{"formula": "zinc-blende InP", "sg": "F-43m", "case": "Se_P", "xc": "r2SCAN+rVV10", "net atomic charge of Se from Bader analysis, defect charge state +1 [e]": -0.87}